First-principles data

As1 Ga1 In1 Sb1 (space group #123) (0.5 GPa) was studied in HSE06 hybrid DFT, where its density of states within about 0.2 eV of the Fermi level equals 0.445 states/eV per atom and its mean Fermi velocity equals 9.672 10⁵ m/s.
Within mBEEF, Ti8In (space group I4/mmm) is found to have a density of states within about 0.2 eV of the Fermi level of 1.100 states/eV per atom.